First-principles data

PBE run on HgZnSe2 (P3m1, trigonal) (remark: doubtful) finished: second-order elastic constant C44 = 15.93 GPa, ν_H = 0.340, polycrystalline longitudinal sound velocity = 3.295 km s⁻¹, shear sound speed (polycrystalline) = 1.624 km s⁻¹, θ_D from the mean sound velocity = 180.8 K